[HSE] Mg3MoW2Rh6 (No. 65): energy of formation = -0.4 eV per atom
[HSE] PtCuAgZn (No. 99): density of states within about 0.2 eV of the Fermi level = 0.223 states/eV per atom, mean Fermi velocity = 11.61 10⁵ m/s, shear modulus (Hill average) = 45.11 GPa, Young's modulus (Hill average) = 121.2 GPa, elastic constant C11 = 196.4 GPa, elastic constant C12 = 83.94 GPa
[r²SCAN] NiPtPd8Bi2 (No. 12), at 4.5 gigapascals: longest distance from Ni to its first shell of neighbours = 2.820 Å, change in volume = -2.572 %
[WC] LaIr2Zn2 (No. 139): density of states within about 0.2 eV of the Fermi level = 0.438 states/eV per atom